With MACE-MPA-0 (machine-learned potential), we obtain for Ba₄S₃Te [Pmmm] an enthalpy of formation of -1.97 eV atom⁻¹.
With rVV10, we obtain for C₃S₂ [Cmce] (at 0.5 GPa) a V/N of 19.5 Å3/atom.
Calculations on ZnMg₃Ge₂O₈ [R-3m] with r²SCAN yield a V/N of 10.1 Å3/atom.
With r²SCAN, we obtain for AuTiZr₂ [P4/mmm] (-1.6% biaxial strain in the (100) plane) a softest optical mode frequency at q = 0 (negative if unstable) of 90.11 cm⁻¹.
With SOGGA, we obtain for Ga₄AlAsBi₄ [R3m] (on the lattice of Ga4AlAsSb4) a density of states within about 0.2 eV of the Fermi energy of 0.074 states/eV per atom.
Calculations on Sc3MgIn2 [P4/mmm] with HSE yield an enthalpy of formation of -0.38 eV atom⁻¹.
Calculations on LaPd4In2 [I4/mmm] with r²SCAN+SOC yield an enthalpy of formation of -0.76 eV atom⁻¹.
Calculations on Fr2NaGaF6 [Fm-3m] with GGA-PBEsol yield a G_Hill of 16.27 GPa, an E_Hill of 42.99 GPa, an elastic stiffness c11 of 51.89 GPa, an elastic stiffness c12 of 34.28 GPa and an elastic stiffness c44 of 24.51 GPa.
With r²SCAN, we obtain for GaInS₂Se [Cm] (+2.25% biaxial strain in the (001) plane) a V/N of 25.9 Å3/atom.
With TM, we obtain for FeMnYGe₂ [I-4m2] a net magnetization of 0.85 μB/atom.
With r²SCAN, we obtain for NbPt2 [I4/mmm] a density of states within about 0.2 eV of the Fermi energy of 0.434 states/eV per atom and an average band velocity magnitude at EF of 5.063 10⁵ m/s.
Calculations on CsClF₆ [R-3] (-0.8% biaxial strain in the (0001) plane) with GGA-PBEsol (remark: without LO-TO splitting) yield an ω_max(Γ) of 587 cm⁻¹.
With HSE, we obtain for Ga3AlPSb3 [Cm] (-2% biaxial strain in the (010) plane) a computed minimum direct band gap of 0.685 eV.
With BEEF-vdW, we obtain for BiSAt [P2₁/m] a computed minimum direct band gap of 1.623 eV.
With N12, we obtain for CoLuC₂ [Amm2] a V/N of 11.0 Å3/atom.
With r²SCAN, we obtain for Pd₈Te [I4/mmm] a V/N of 15.6 Å3/atom.
Calculations on RuNb₃ [C2/m] with r²SCAN yield a V/N of 16.7 Å3/atom.
With HSE, we obtain for NaCl-type CrC (+0.8% biaxial strain in the (110) plane) (remark: without LO-TO splitting) an ω_max(Γ) of 491 cm⁻¹.
Calculations on GeHgS₂ [P-3m1] with GGA-PBEsol yield an enthalpy of formation of -0.18 eV atom⁻¹.
Calculations on Fe3CoNi2 [P4/mmm] with GGA-PBEsol yield a unit cell dimension a of 2.477 Å, a c-axis lattice parameter of 10.55 Å, a mass density of 8.824 g/cm3 and a ⟨dNN⟩ of 2.477 Å.
With GGA-PBEsol, we obtain for MoCs₂OCl₅ [I4mm] a Debye temperature from elastic wave velocities of 140.0 K.
With HSE, we obtain for Zr2ReRh [P4/mmm] a softest optical mode frequency at q = 0 (negative if unstable) of 122.5 cm⁻¹.
With GGA-PBEsol, we obtain for AlAgY [P-6m2] a basal-plane ρλ of 20.47 10⁻¹⁶ Ω m², a bulk resistivity × MFP, c direction of 16.44 10⁻¹⁶ Ω m², a ν_VRH of 0.270, a speed of sound (longitudinal, polycrystalline) of 4.871 km/s, an aggregate shear-wave velocity VS of 2.735 km/s and a Debye temperature from elastic wave velocities of 328.8 K.
Calculations on Al₂Sc₆CN [Fm-3m] (-2.4% uniaxial strain along [111]) with rev-vdW-DF2 yield a density of states within about 0.2 eV of the Fermi energy of 0.334 states/eV per atom.
Calculations on Zn₄MgSeTe₄ [Imm2] with MACE-MPA-0 (machine-learned potential) (remark: without LO-TO splitting) yield an ω_max(Γ) of 251 cm⁻¹.
Calculations on Ti6RhNi [Pm-3] with LDA yield an enthalpy of formation of -0.34 eV atom⁻¹.
With r²SCAN, we obtain for Cr4Mg [P-1] a density of states within about 0.4 eV of the Fermi energy of 0.846 states/eV per atom.
Calculations on Li2PbF6 [P-31m] with HSE yield a softest optical mode frequency at q = 0 (negative if unstable) of 146.3 cm⁻¹.
Calculations on AlW₂Ta₂ [I4/mmm] with r²SCAN yield a V/N of 16.6 Å3/atom.
Calculations on Zr₄N₂SbS [P-6m2] with r²SCAN+SOC (remark: doubtful: the average over energy may be far from the value at the Fermi level itself, and can even change the other way) yield a density of states within about 0.2 eV of the Fermi energy of 0.339 states/eV per atom.
Calculations on AlAg₂Y₃ [P4/mmm] with r²SCAN yield a density of states within about 0.4 eV of the Fermi energy of 0.618 states/eV per atom.
With GGA-PBEsol, we obtain for HfAg₂BaSe₃S [P1] a mass density of 6.308 g/cm3, a ⟨dNN⟩ of 2.578 Å, a unit cell dimension a of 6.418 Å, a lattice parameter b of 6.444 Å, a c-axis lattice parameter of 6.650 Å and an average distance between Se and its 2 nearest neighbours of 2.546 Å.